First-principles data

DFT (r2SCAN) predicts that AgPd8 (space group I4/mmm) has a log-log slope of magnetic moment versus volume of 10.4 and a modulus of hydrostatic compression of 167 GPa.
DFT (r2SCAN) gives Ca2InY (space group P4mm) a log-log slope of magnetic moment versus volume of -0.27 and a modulus of hydrostatic compression of 28.9 GPa.
DFT (r2SCAN) gives FeMoTa2 (space group Fm-3m) a log-log slope of magnetic moment versus volume of 4.44 and a modulus of hydrostatic compression of 220 GPa.
r2SCAN+U predicts that brownmillerite Co2O5Sr2 (space group Ima2) has a log-log slope of magnetic moment versus volume of 0.06 and a modulus of hydrostatic compression of 109 GPa.
DFT (r2SCAN) predicts that Fe4HfV (space group F-43m) has a log-log slope of magnetic moment versus volume of 1.13 and a modulus of hydrostatic compression of 148 GPa.
r2SCAN+rVV10 gives Nb3Se2Te4 (space group P3m1) a log-log slope of magnetic moment versus volume of 1.44 and a modulus of hydrostatic compression of 28.6 GPa.
DFT (r2SCAN) gives CInSc2V (space group P4/mmm) a log-log slope of magnetic moment versus volume of 1.48 and a modulus of hydrostatic compression of 113 GPa.
DFT (r2SCAN) gives Al8Cr4Er (space group I4/mmm) (remark: 4f moments left out) a log-log slope of magnetic moment versus volume of 1.02 and a modulus of hydrostatic compression of 97.8 GPa.
DFT (r2SCAN) predicts that Fe3Ni4 (space group Immm) has a log-log slope of magnetic moment versus volume of 0.54 and a modulus of hydrostatic compression of 196 GPa.
DFT (r2SCAN) predicts that KO8Ru4 (space group I4/m) has a log-log slope of magnetic moment versus volume of 0.63 and a modulus of hydrostatic compression of 141 GPa.
DFT (r2SCAN) predicts that CoN4Zr6 (space group Cmcm) has a log-log slope of magnetic moment versus volume of 8.30 and a modulus of hydrostatic compression of 200 GPa.
DFT (r2SCAN) predicts that Co8Hf3Nb (space group R3m) has a log-log slope of magnetic moment versus volume of 1.46 and a modulus of hydrostatic compression of 190 GPa.